Computed values

[transition-state theory on HSE06-D3(BJ)//r2SCAN+rVV10] methylated amorphous SiO2 as a model for SiOCH, with 2.8 Si–CH3 nm⁻² and 1.4 OH nm⁻², reaction O-H* + IMe → O* and (IMe·H)* (IMe = 1,3-dimethylimidazol-2-ylidene), 1.45 nm² periodic slab, gas held at 10 Pa (remark: r2SCAN+rVV10 missed its lab check on sticking probabilities; one patch of a glass that a learned potential made; the product can fall back, so it assumes a further step that takes 1 s; the slab may have a lower form): base-10 logarithm of the per-site net rate in s⁻¹ at 150 °C, assuming no competing reactions = 0.7, base-10 logarithm of the per-site net rate in s⁻¹ at 250 °C, assuming no competing reactions = -1.1, base-10 logarithm of the per-site net rate in s⁻¹ at 350 °C, assuming no competing reactions = -3.1, base-10 logarithm of the per-site net rate in s⁻¹ at 450 °C, assuming no competing reactions = -4.6